DFT results

PBEsol on HSE06 geometries predicts that the Ti_Hf-S_O associate in monoclinic HfO2 (charge +1, spin 1/2, on the O site with 3 Hf at a mean 2.08 Å, about C1 symmetry, nucleus: Hf with 6 O at 2.07 to 2.19 Å and 1 S at 2.49 Å, 2.49 Å from the atom with the most spin) (remark: this charge is never the stable one; the isotropic part lacks core polarization) has a ¹⁷⁷Hf Fermi contact hyperfine interaction of -7.84 MHz and an axial part (A∥ − A_iso)/2 of the ¹⁷⁷Hf hyperfine tensor of -0.48 MHz.